{"compound": "amorphous Ga-Zn-O with Ga:Zn = 1:5", "system": "Zn atom (bonded to 4 O; 3.90 Å from the defect) at an O vacancy (charge +2; the missing O was bonded to 1 Ga and 3 Zn; nearest metals Zn at 2.3 Å, Zn at 2.4 Å, Zn at 2.5 Å, Ga at 3.1 Å and Zn at 3.4 Å)", "method": "LAK on r2SCAN geometries", "remark": "such values missed their lab check; a learned potential made the glass; includes a lasting rearrangement of the glass", "⁶⁷Zn NQCC (C_Q) [MHz]": 17.2}
{"compound": "amorphous Ga-Zn oxide (Ga:Zn = 1:2)", "system": "Zn atom (bonded to 4 O; 2.72 Å from the defect) at an O vacancy (charge +2; the missing O was bonded to 2 Ga and 2 Zn; nearest metals Zn at 2.1 Å, Ga at 2.5 Å, Ga at 2.6 Å, Ga at 2.6 Å and Zn at 2.7 Å)", "method": "LAK on r2SCAN geometries", "remark": "such values missed their lab check; a learned potential made the glass", "⁶⁷Zn NQCC (C_Q) [MHz]": 41.0}